1. SiO2 on Si(001) (model 4), Si dangling bond (backed by three Si, a model of the Pb1 centre) near the interface, 0.8 Å into the Si from interface 2: r²SCAN (remark: one site in one model; shallow levels aren't counted) Fermi-level-independent charge state within the band gap of Si 0.00 e